Simulation summary

Within r2SCAN meta-GGA, Y₃TiSn₂N₂ [P3m1, #156] is found to have a calculated band gap of 0.00 eV.
VCo2Ge [Fm-3m] was studied in HSE12s, where its calculated band gap equals 0.00 eV.